Computed values

| Crystal | Symmetry | Method | Result |
|---|---|---|---|
| monoclinic CoF4Rb | P2_1/c, No. 14 | r2SCAN+U | density 4.08 g/cm³ |
| orthorhombic CrK2P2 | Ibam, No. 72 | r²SCAN | density 2.34 g/cm³; cohesive energy 2.90 eV/atom |